Calculated properties

According to LDA, CuVF6 (No. 148) (remark: doubtful) has a hole effective mass (harmonic mean over directions) of 1.197 m_e.
According to GGA-PBEsol, orthorhombic MgSiN2 (Pna21) (at 6 GPa) has a lowest photon energy hν with α ≥ 10 μm⁻¹ of 5.418 eV, a reflectance R at λ = 589 nm of 13.66 %, a refractive index n (λ = 589 nm) of 2.173, an optical extinction coefficient at a wavelength of 589 nm of 0.000, a refractive index n (λ = 193 nm) of 2.933 and an optical extinction coefficient at a wavelength of 193 nm of 0.862.
According to GGA-PBEsol, Co2ZnGa (No. 139) has a K0 of 163 GPa.
According to HSE, YCuCoP2 (I-4m2) has a calculated band-gap energy of 0.00 eV.
According to HSE06+D3, SbAlBr6 (No. 12) has an electron effective mass m* of 2.30 m_e.
According to rVV10, C7H3F2As (No. 11) (remark: doubtful) has a hole effective mass (harmonic mean over directions) of 2.574 m_e.
According to PET-OMAD-S (machine-learned potential), La3In3ZrTe8 (No. 166) (at the lattice parameters of Y3In3ZrTe8) has a C44 of 32.62 GPa, a Poisson's ratio (Hill) of 0.249, a polycrystalline longitudinal sound velocity of 2.921 km s⁻¹, a transverse acoustic velocity vT in polycrystalline form of 1.690 km s⁻¹ and a Debye temperature from elastic constants of 174.7 K.
According to r2SCAN+D3(BJ), C4HAs5 (No. 14) has a formation enthalpy of 0.46 eV per atom.
At the HSE06+BSE level, Pb2Zr3O8 (No. 12) ((010) in-plane biaxial strain of +1.5%) shows a n(589 nm) with excitonic effects of 2.284.
According to MACE-MPA-0 (machine-learned potential), CaSnTeO6 (P312) has a volume per atom of 14.0 Å³/atom.
At the r2SCAN+rVV10 level, IrCo3 (No. 221) (remark: doubtful) shows a N(E) within ~0.2 eV of EF of 0.837 states/eV per atom and a spin polarization around the Fermi energy of -47.26 %.
According to PET-OMat-S (machine-learned potential), Pt5Li (No. 123) has a volume per atom of 15.1 Å³/atom.
At the r2SCAN+D3(BJ) level, Hf2ZrSnS8 (No. 2) (ordered, space group P-1) (remark: doubtful) shows an electron effective mass m* of 0.52 m_e.
According to HSE, TlSe-type In0.5Ga0.5Te (uniaxial ε_[100] = +3%, ε⊥ = 0) has a calculated band-gap energy of 0.32 eV.
According to r²SCAN, C3GeSi10 (No. 160) has a N(E) within ~0.4 eV of EF of 0.118 states/eV per atom.
According to BEEF-vdW, Pd8SbP2 (No. 12) ((100) in-plane biaxial strain of -0.75%) has a N(E) within ~0.4 eV of EF of 0.386 states/eV per atom.
According to r²SCAN, Ir3RuO8 (Immm) has a lattice parameter a of 6.297 angstrom, a b-axis lattice constant of 6.342 angstrom, a c-axis length of 6.344 angstrom, a density of 10.56 g/cc and an average nearest-neighbor distance of 1.953 angstrom.
According to GGA-PBEsol, ThCr2Ge2 (No. 139) (under an applied pressure of 2.5 GPa) has a N(E) within ~0.2 eV of EF of 0.724 states/eV per atom and a largest atomic spin magnetic moment of 2.238 μ_B.
According to LDA, ordered Sr0.75Ca0.25S (No. 123) has a formation enthalpy of -2.31 eV per atom.
According to WC, Rb2TaBr6 (No. 225) has a volume per atom of 31.3 Å³/atom.
At the r2SCAN+D3(BJ) level, BaAu2Bi4 (No. 65) shows a N(E) within ~0.2 eV of EF of 0.452 states/eV per atom.
According to PET-MAD-S 1.6 (machine-learned potential), wurtzite beryllium telluride has a shear modulus (VRH average) of 36.42 GPa, a polycrystalline Young's modulus (Hill) of 89.25 GPa, a C11 of 107.7 GPa, a C12 of 32.64 GPa, a C13 of 20.92 GPa and a C33 of 123.4 GPa.
According to MACE-MPA-0 (machine-learned potential), Ta2Ru (No. 164) has a formation enthalpy of -0.27 eV per atom.
At the LDA level, PbAg2SnS4 (No. 23) (at the lattice parameters of CaAg2SnS4) shows a calculated band-gap energy of 0.62 eV.
At the PBE+U level, KFe4F13 (No. 82) shows a lattice parameter a of 9.289 angstrom and a c-axis length of 5.021 angstrom.
According to HSE06+D3, In2Al2Ga2Te5Se (No. 8) (uniaxial [010] strain of +3%) has a calculated min. direct gap of 1.477 eV, an energy relative to the unstrained structure of 4.828 meV atom⁻¹ and a uniaxial tensile stress (negative in compression) of 1.667 GPa.
At the GGA-PBEsol level, GdGaO3 (gadolinium orthogallate) (No. 221) (at the lattice parameters of LaGaO3) shows a calculated band-gap energy of 1.55 eV.
According to HSE, ZnGaAsS (No. 160) ((0001) in-plane biaxial strain of -0.8%) has a calculated min. direct gap of 1.843 eV, an energy relative to the unstrained structure of 1.415 meV atom⁻¹ and a mean biaxial stress (tension positive) of -1.332 GPa.
At the EAM (force field) level, CoPt5Cu4 (No. 123) shows a C44 of 84.67 GPa, a Poisson's ratio (Hill) of 0.375, a polycrystalline longitudinal sound velocity of 4.055 km s⁻¹, a transverse acoustic velocity vT in polycrystalline form of 1.816 km s⁻¹ and a Debye temperature from elastic constants of 260.6 K.
According to r²SCAN, Mg2Sc2Li (No. 139) ((100) in-plane biaxial strain of +1%) (remark: doubtful: the average over energy may be far from the value at the Fermi level itself, and can even change the other way) has a N(E) within ~0.2 eV of EF of 0.894 states/eV per atom.
As measured, La2O3 (C-form, Ia-3) has an optical gap of 5.6 eV (film, onset of strong absorption, UV absorption edge). At the PBE0 level, La2O3 (lanthanum(III) oxide) (No. 62) ((100) in-plane biaxial strain of -0.5%) shows a calculated min. direct gap of 4.799 eV.
At the r²SCAN level, VCo4Ga3 (Cmcm) shows a N(E) within ~0.4 eV of EF of 0.485 states/eV per atom, a spin polarization around the Fermi energy of 42.83 %, a largest atomic spin magnetic moment of 0.771 μ_B and a configurational energy (I4/mmm ordering taken as zero) of 23.77 meV atom⁻¹.